Simulation summary

AlCdSbTe [R3m]
functional: HSE06
computed VBM–CBM gap: 0.00 eV